crystal	system	method	remark	absolute IR intensity A per cell (E-field perpendicular to the surface) [km/mol]
Ge(100)-(2×1):H,OH (one of each per dimer, OH at the same end of every dimer in a row)	band of the Hf-N stretch of N bonded to two C and Hf (mixed with the rock of CH3 bonded to N; symmetric N-C stretch of CH3 bonded to N; 2 modes per cell) at the reacting site after the step O-H* + Hf(NMe2)4 → O-Hf(NMe2)3* + HNMe2, cell area 1.3 nm²	r2SCAN+rVV10	not checked against measurements; the product may have lower forms	16
aminated monoclinic HfO2(001), with 3.8 bridging NH2 and 3.8 bridging OH per nm²	band of the Hf-O stretch of O bonded to Hf and Mo (mixed with the skeletal bend at Mo bonded to Cl, N and four O; the lower in wavenumber of 2 such; one mode per cell) at the reacting site after the step N-H* + MoO2Cl2 → N-MoO2Cl* + HCl, 1.1 nm² cell	rev-vdW-DF2	not checked against measurements; the product may have lower forms; less sure, as it couples to atoms that were held	1.6
bare Mo(110) surface	band of the symmetric Mo-Cl stretch of Cl bonded to three Mo (mixed with the symmetric W-Cl stretch of Cl bonded to Mo and W; one mode per cell) at the reacting site before the step WCl4* → WCl3* + Cl* (earlier: WCl5 dissociates at its bond to Cl), cell area 1.1 nm²	rev-vdW-DF2	not checked against measurements	2.0
amorphous SiO₂ with a surface OH density of 4.1 nm⁻²	band of the skeletal bend at N bonded to two C and Hf (mixed with the skeletal bend at Hf bonded to two N and two O; one mode per cell) at the reacting site before the step (O)2Hf(NEtMe)2* + H2O → (O)2Hf(NEtMe)(OH)* + HNEtMe (earlier: Hf(NEtMe)4 binds at O-H and loses NEtMe as HNEtMe, then the grafted group loses NEtMe as HNEtMe to another O-H), cell area 1.5 nm²	rev-vdW-DF2	not checked against measurements; one small patch, and a learned potential made the glass	5.6